| compound | symmetry | method | result |
|---|---|---|---|
| Sc2InN | P63/mmc | DFT (r2SCAN) | 3d orbital population per Sc atom (occupied states) 1.6; Sc 3d-band center vs. EF (occupied states) -2.33 eV; 5s orbital population per In atom (occupied states) 1.2; In 5s-band center vs. EF (occupied states) -5.19 eV; 5p orbital population per In atom (occupied states) 2.3; In 5p-band center vs. EF (occupied states) -2.24 eV |
| InNaK2Sb2 | No. 64 | r2SCAN+rVV10 | stiffness matrix element C44 10.2 GPa; stiffness matrix element C55 20.9 GPa; stiffness matrix element C66 9.7 GPa |
| Cr3Cl5F | Cmmm | r2SCAN+U+rVV10 | electron effective mass 4.70 m0 |
| BeTl2Br4 | No. 11 | r2SCAN+rVV10 | calculated SOC-corrected minimum direct gap 3.28 eV |
| VPbOF5 | No. 57 | DFT (r2SCAN) | conduction-band density-of-states effective mass 21 m0; effective density of states at the conduction band edge at 300 K 2.4e+21 cm⁻³; gap to the next-higher conduction band 0.00 eV; hole eff. mass 1.0 m0; valence band DOS mass 2.0 m0; 300 K effective density of valence-band states NV 7e+19 cm⁻³ |
| C8H6EuNO8 | P-1 | r2SCAN+rVV10 | average QTAIM charge of N -0.74 e; average QTAIM charge of H 0.32 e; average QTAIM charge of Eu 2.22 e; average QTAIM charge of C 0.77 e; average QTAIM charge of O -1.19 e |
| V2S3O12 | No. 15 | r2SCAN+U | magnetisation μ0M 0.23 T |
| BiAuTe | P3m1 | r2SCAN+rVV10 | absorptive part ε2 of the interband dielectric function averaged from 800 to 2500 nm 88 |
| Zn4AuCa5 | No. 123 | DFT (r2SCAN) | 5d orbital population per Au atom (occupied states) 9.9; Au 5d-band center vs. EF (occupied states) -4.71 eV; 3d orbital population per Zn atom (occupied states) 10; Zn 3d-band center vs. EF (occupied states) -7.16 eV |
| Ac2CdMnO6 | C2/m | r2SCAN+U | conduction-band density-of-states effective mass 1.0 m0; effective density of states at the conduction band edge at 300 K 2.5e+19 cm⁻³; gap to the next-higher conduction band in the same spin channel 0.66 eV; hole eff. mass 2.0 m0; valence band DOS mass 4.7 m0; 300 K effective density of valence-band states NV 2.6e+20 cm⁻³ |
| FeMn2 | No. 189 | DFT (r2SCAN) | 3d orbital population per Mn atom (occupied states) 5.7; Mn 3d-band center vs. EF (occupied states) -2.13 eV; 3d orbital population per Fe atom (occupied states) 6.8; Fe 3d-band center vs. EF (occupied states) -2.27 eV |
| BeNaKBr4 | No. 11 | r2SCAN+rVV10 | volume per atom 27.8 Å^3/atom |
| Cr2Ca2O7 | No. 12 | r2SCAN+U | electron effective mass 6.60 m0 |
| LiTl4Pa3Se8 | R-3m | r2SCAN+rVV10 | 6s orbital population per Tl atom (occupied states) 1.9; Tl 6s-band center vs. EF (occupied states) -5.76 eV; 6p orbital population per Tl atom (occupied states) 0.9; 6d orbital population per Pa atom (occupied states) 2.4; 5f orbital population per Pa atom (occupied states) 1.8; Pa 5f-band center vs. EF (occupied states) -1.09 eV |
| ordered Rb0.5Li0.5Cl | No. 63 | r2SCAN+rVV10 | stiffness matrix element C11 38.5 GPa; stiffness matrix element C12 22.7 GPa; stiffness matrix element C13 9.7 GPa; stiffness matrix element C22 37.7 GPa; stiffness matrix element C23 13.3 GPa; stiffness matrix element C33 36.4 GPa |
| ZnCu2Zr | No. 225 | DFT (r2SCAN) | Fermi-level DOS projected onto Zr 4d orbitals (per eV per Zr atom) 0.71; Fermi-level DOS projected onto Cu 3d orbitals (per eV per Cu atom) 0.092; Fermi-level DOS projected onto Zn 3d orbitals (per eV per Zn atom) 0.009 |
| Al8Zn2Ni3 | No. 65 | DFT (r2SCAN) | heat of formation -0.32 eV per atom |
| Ag3(PO4)2 | P21/c | DFT (r2SCAN) | average QTAIM charge of Ag 1.12 e; average QTAIM charge of P 3.84 e; average QTAIM charge of O -1.38 e |
| CrBaKS4 | No. 11 | r2SCAN+rVV10 | total magnetic moment per atom 0.14 μ_B/atom |
| RhCo2Hf3 | No. 65 | DFT (r2SCAN) | unscreened Drude plasma frequency ħω_p 4.34 eV; minimum Drude plasma frequency over polarization directions 3.56 eV; lowest volume plasmon energy Ep 16.17 eV; solar energy absorption of an opaque layer 48 %; daylight transmittance of a 10 nm film 29 %; width of the hyperbolic frequency range 0.00 eV |
| Ca4As2N | No. 139 | DFT (r2SCAN) | Fermi-level DOS projected onto Ca 3d orbitals (per eV per Ca atom) 0.13; Fermi-level DOS projected onto As 4s orbitals (per eV per As atom) 0.004; Fermi-level DOS projected onto As 4p orbitals (per eV per As atom) 0.86; Fermi-level DOS projected onto N 2p orbitals (per eV per N atom) 0.69 |
| HfSc2CaO6 | No. 146 | DFT (r2SCAN) | me* in the ab plane 3.3 m0; electron effective mass along c 7.1 m0 |
| brownmillerite Fe2Sr2O5 | No. 57 | r2SCAN+U | logarithmic volume derivative of the magnetic moment 0.08; bulk modulus of elasticity 128 GPa |
| CsTlCdF6 | Imma | DFT (r2SCAN) | 5p orbital population per Cs atom (occupied states) 6.0; occupied Cs 5p band centre relative to the VBM -5.82 eV; 6s orbital population per Tl atom (occupied states) 0.6; occupied Tl 6s band centre relative to the VBM -5.41 eV; 6p orbital population per Tl atom (occupied states) 0.5; occupied Tl 6p band centre relative to the VBM -3.18 eV |